Simulation summary

| crystal | symmetry | case | functional | result |
|---|---|---|---|---|
| CuPt2S4 | P2/m | - | r²SCAN | V/N 17.9 Å³ per atom |
| LaNi5Ge2 | Immm | (012) surface, no spin | r²SCAN | surface energy 1.54 J/m^2 |